Calculated properties

DFT-r2SCAN gives AsMo4O16Rb5 [P-1, #2] a magnetic moment of 0.00 μB per atom.
DFT-r2SCAN predicts that Na3NbO4 [P2/c] has a magnetic moment of 0.00 μB per atom.
DFT-r2SCAN predicts that Ni5Pd4 [C2/m, #12] has a magnetic moment of 0.63 μB per atom.
r2SCAN+rVV10 predicts that Al16In14Sb32SnTc [P-42m, #111] has a magnetic moment of 0.08 μB per atom.